* Mg4ZnO5 in I4/mmm, +2.4% biaxial strain in the (001) plane: WC calculated VBM–CBM gap 2.74 eV
* FeRuGa6 in Pmn21: B3LYP calculated VBM–CBM gap 1.42 eV